* Au<sub>3</sub>InZr<sub>4</sub> (P4/mmm, no. 123): LDA E<sub>form</sub> -0.53 eV per atom
* AsCaLaTe (R3m, no. 160): rev-vdW-DF2 (remark: doubtful: it includes the strain energy of another functional's geometry) E<sub>form</sub> -1.59 eV per atom
* LuGeNO2 (Imma): PBEsol E<sub>form</sub> -1.86 eV per atom
* ordered Al<sub>1.75</sub>In<sub>0.25</sub>O<sub>3</sub> (Pm, no. 6): LDA (remark: doubtful: it includes the strain energy of another functional's geometry) E<sub>form</sub> -2.99 eV per atom
* CuNaS (P4/nmm, no. 129): PBEsol+D3(BJ) E<sub>form</sub> -0.74 eV per atom
* ordered Hf<sub>0.5</sub>Ti<sub>0.5</sub>Au (P4mm, no. 99): r2SCAN+SOC E<sub>form</sub> -0.55 eV per atom
* Ni<sub>2</sub>Pd<sub>2</sub>V (C2/m, no. 12): r2SCAN E<sub>form</sub> -0.12 eV per atom
* Au<sub>3</sub>Cu<sub>2</sub>Zr<sub>3</sub> (P-62m, no. 189): r2SCAN E<sub>form</sub> -0.42 eV per atom
* MgGeS3 (R-3): MACE-MPA-0 (machine-learned potential) E<sub>form</sub> -0.59 eV per atom
* Na<sub>2</sub>PtS<sub>2</sub> (Immm, no. 71): MACE-MPA-0+D3(BJ) (machine-learned potential) E<sub>form</sub> -0.95 eV per atom
* GeLi<sub>2</sub>PbSeTe<sub>3</sub> (Cm, no. 8): HSE06 E<sub>form</sub> -0.62 eV per atom
* MgPdGa (I4mm): RPA@r2SCAN E<sub>form</sub> -0.58 eV per atom